Simulation summary

compound & symmetry & system & functional & result \\
\hline
HfPt6Cu intermetallic & P4/mmm, no. 123 & Mn-for-Cu substitution, sublattice concentration 1/4 & HSE03 & average DOS within approximately ±0.4 eV of the Fermi level 0.625 states/eV per atom; spin polarization around the Fermi energy 1.65 %; maximum local spin moment 4.425 μ_B \\
Fe2Co intermetallic & P-3m1, no. 164 & - & PBEsol+SOC & average DOS within approximately ±0.4 eV of the Fermi level 0.854 states/eV per atom; maximum local spin moment 2.500 μ_B; magnitude of the largest atomic orbital magnetic moment 0.083 μ_B \\